Simulation summary

formula & case & method & minimum bond distance r(Cr–O_lig) [angstrom] & longest bond length from Cr to the ligand's O [Å] & Cr–O distance (terminal oxo) [angstrom] & d(Cr–OH) [angstrom] \\
\hline
[CrO₂(O₂)(OH)]− in water & roughly trigonal bipyramidal, singlet, ligand bound by 2 O; ligand, in any protonation state: peroxide & B3LYP-D4/C-PCM with no outer waters & 1.824 & 1.857 & 1.587 & 1.831 \\